Calculated properties

one-shot HSE06 on r²SCAN+rVV10 orbitals and geometries run on vacuum-separated HfO2 (001) slab containing 6 cation planes and constructed from the non-centrosymmetric orthorhombic structure (space group Pca2_1), polar axis c, with 2 × (O added as a peroxide) on each face per 26 Å² cell, faces named by its polarization as cut (remark: not checked against measurements; the film left that phase as it relaxed, and what it became depends on the search) finished: excess energy per surface area (mean of both faces, relative to the crystal and free O2 at 0 K) = 1.993 J/m², energy relative to the bulk monoclinic (P21/c) phase and free O2 at 0 K = 615.2 meV per cation